Calculated properties

r2SCAN meta-GGA gives AuPdZr (space group No. 62) a mass density of 12.18 g cm⁻³, a signed distance to the hull of all other phases (positive above) of 10 meV per atom, a cohesive energy Ec of 5.19 eV atom⁻¹ and a total density of states (TDOS) at EF of 0.37 per eV per atom.
r²SCAN+rVV10 gives ordered Sn0.5Ge0.5F2 (space group No. 4) a cell volume per atom of 16.0 A^3/atom.